ωB97M-V/SMD//B3LYP-D4 predicts that the first transition state in the aqueous cleavage of the Hf-O bond of Hf(OH)3-OHf(OH)3 (a cluster model of HfO2) by H2O2 (keeping its O-O bond) (3 further explicit waters, etchant at 1 mol/L, a path on which the metal first binds the new group; at this point: Hf-O forms) has a bond order (Wiberg) of the Hf–O linkage to the departing fragment of 0.55, an IAO charge on the central Hf atom of 1.83 e, an IAO atomic charge on the departing O atom of -0.82 e and a Wiberg index for the partially formed Hf-O bond of 0.04.